DFT results

[r2SCAN+rVV10] Hg1 Li2 Se4 Sn1 (No. 121): bulk modulus = 37 GPa
[r²SCAN] Lu2 Mn1 Sn2 (No. 12): bulk modulus = 76 GPa